Computed values

DFT-r2SCAN predicts that ordered Hf0.5Ti0.5O2 [P2_12_12_1] has a ρ of 6.77 g/cm^3, an energy above the lowest-energy combination of other phases of 48 meV atom⁻¹ and a cohesive energy of 7.25 eV/atom. In the lab, Hf0.5Ti0.5O2 (Pbcn) shows a density of 7.21 g/cm³.

r2SCAN+rVV10 gives MgH2 [P-3m1] a ρ of 1.31 g/cm^3, an energy above the lowest-energy combination of other phases of 74 meV atom⁻¹ and a cohesive energy of 2.37 eV/atom. Measurements on MgH2 (P42/mnm) find a density of 1.45 g/cm³ and a cohesive energy of 658.3 kJ/mol, or 2.274 eV per atom (298 K).

DFT-r2SCAN predicts that Mg4B6O13 [I-43m] has a ρ of 2.94 g/cm^3, an energy above the lowest-energy combination of other phases of 27 meV atom⁻¹ and a cohesive energy of 6.26 eV/atom.

DFT-r2SCAN predicts that Ti3MoN4 [P6_3/mmc] has a ρ of 6.39 g/cm^3, a cohesive energy of 6.35 eV/atom and an electronic DOS g(EF) of 0.499 per eV per atom.

DFT-r2SCAN predicts that UW4C4 [I4/m] has a ρ of 15.33 g/cm^3, an energy above the lowest-energy combination of other phases of 83 meV atom⁻¹, a cohesive energy of 7.70 eV/atom and an electronic DOS g(EF) of 0.49 per eV per atom.

DFT-r2SCAN predicts that LaGeAsO6 [P312] has a ρ of 5.74 g/cm^3, an energy above the lowest-energy combination of other phases of 47 meV atom⁻¹ and a cohesive energy of 5.38 eV/atom.

r2SCAN+U gives TiNbO2 [R-3m] a ρ of 6.04 g/cm^3, an energy above the lowest-energy combination of other phases of 112 meV atom⁻¹ and an electronic DOS g(EF) of 0.17 per eV per atom.

DFT-r2SCAN gives TiNb3N4 [Pm-3m] a ρ of 7.60 g/cm^3, an energy above the lowest-energy combination of other phases of 174 meV atom⁻¹ and an electronic DOS g(EF) of 0.46 per eV per atom.